GGA-PBEsol run on TaVSe5 in Pmc21 finished: E_f = -0.33 eV atom⁻¹
EAM (force field) run on CoAg2Al in P3m1, at 5 GPa finished: volume = 14.9 A^3/atom
GGA-PBE run on ordered KAgSe₀.₅Te₀.₅ in #99, uniaxial strain ε = +2.4% along [001] (remark: without LO-TO splitting) finished: ω_max(Γ) = 131 cm^-1
GGA-PBEsol run on Pb₂FeNbO₆ (lead iron niobium oxide) in #123, -0.8% isotropic strain within the (001) plane finished: density of states within about 0.2 eV of the Fermi energy = 0.309 states/eV per atom, spin polarisation in the vicinity of the Fermi level = -48.04 %, maximum local spin moment = 2.893 μ_B [experiment: unstrained PbFe0.5Nb0.5O3 (alloy, rhombohedral perovskite, R3): ordered moment = 2.55 μB (polycrystal, for Fe, 4.2 K, neutron diffraction)]
GGA-PBE run on ordered GaP₀.₂₅As₀.₃₇₅Sb₀.₃₇₅ in #156 finished: E_f = -0.23 eV atom⁻¹
GGA-PBE run on In4P3Sb in P3m1, on the lattice of In4As3Sb finished: average nearest-neighbor distance = 2.683 Å, average distance from the P site to its 4 nearest neighbors = 2.686 Å
GGA-PBE run on ordered Cd₀.₅Zn₀.₅O in #156 finished: bulk modulus = 102 GPa
PET-OMat-S (machine-learned potential) run on HfNb₄C₂N₃ in #160 finished: C44 = 162.2 GPa, ν_VRH = 0.293, longitudinal wave speed cL in a polycrystal = 7.009 km s⁻¹, shear sound speed (polycrystalline) = 3.790 km s⁻¹, Debye temperature from elastic wave velocities = 559.4 K
GGA-PBEsol run on NbRuSi (niobium ruthenium silicide) in #216 finished: Debye temperature from elastic wave velocities = 359.8 K
MACE-MPA-0+D3(BJ) (machine-learned potential) run on KLaSn₂O₆ (potassium lanthanum tin oxide) in #123, +2.25% shear, axes [110] and [001] finished: ΔE vs. the undeformed cell = 1.597 meV per atom, shearing stress = 1.681 GPa
rev-vdW-DF2 run on ZnSiN₂ in #187 (remark: without LO-TO splitting) finished: ω_max(Γ) = 687 cm^-1
GGA-PBE run on Hf₅Si₃ (hafnium silicide) in #193 finished: density of states within about 0.4 eV of the Fermi energy = 0.497 states/eV per atom